Computed values

HSE06 hybrid DFT run on anatase titanium dioxide (#141) finished: calculated smallest direct gap = 3.910 eV [lab value: smallest direct gap = 3.5 eV (anatase)]
DFT-LDA run on InGa2AlSb4 (P3m1), (11-20) surface, 11.0 Å film (remark: doubtful: it includes the strain energy of another functional's geometry) finished: surface energy = 0.52 J/m²
GFN1-xTB (tight binding) run on ordered Si0.5Ge0.5 (#160) finished: calculated widest gap near the Fermi level = 0.257 eV, calculated gap between filled and empty levels = 0.257 eV [lab value: Si0.5Ge0.5 (alloy, amorphous): optical gap = 1.43 eV (film, hydrogenated a-Si,Ge:H, about 50 at.% Ge, magnetron sputtered, Tauc plot)]
PBEsol+D3(BJ) run on rhombohedral LaOF (R-3m), (0001) surface, 13.4 Å film finished: electron affinity = 1.54 eV
PBE+D3(BJ) run on HfZrS3Se (Cm) finished: lattice constant a = 13.27 Å, lattice constant b = 3.648 Å, lattice constant c = 6.307 Å, density = 5.501 g/cm³, mean distance to the nearest neighbour = 2.562 Å, β of the conventional cell = 118.4 °
GGA-PBEsol run on Sc3InAlN5 (#44) finished: calculated band gap = 0.79 eV
PBE+D3(BJ) run on Hf3TiS5Se3 (#156), Bi atom occupying a Ti lattice site, 1 of 4 replaced finished: substitution energy = 3.44 eV
GGA-PBE run on Ga5AlSb6 (#3), neutral Sb-on-Ga antisite defect (site 1 of 3), 24 atoms per supercell, pure elements as reference (remark: doubtful: it relaxed to a cell whose proportions differ from the given one's by over 8%) finished: defect formation energy = 1.59 eV
GGA-PBEsol run on ZrTiNbN3 (#44), (010) surface plane, 6.6 Å thick finished: mean distance to the nearest neighbour = 2.106 Å, distance between the film's outermost nuclei = 4.598 Å, shortest distance between two atoms = 2.004 Å
rev-vdW-DF2 run on SnSi2Ge3 (Pmn21), (100) surface, 6.2 Å film, hydrogen-capped finished: ionization potential = 4.91 eV
revPBE+D3(BJ) run on In3GaSe3S (P3m1), C substituting for Ga, 1 in 4 (remark: doubtful: the moment doesn't fit the electron count, so bands are partly filled on this k-mesh) finished: net spin moment of the cell = 0.556 μB, largest spin moment on one atom = 0.097 μB
GGA-PBE run on InAlSb2 (R3m) finished: energy of formation = -0.13 eV per atom